Calculated properties

formula, space group, functional, "calculated gap between filled and empty bands at the mesh's k-points, which can be wider than the band gap (0 if under 0.1 eV) [eV]"
In2CrO5, "Cmcm, orthorhombic", PBE+U, 0.84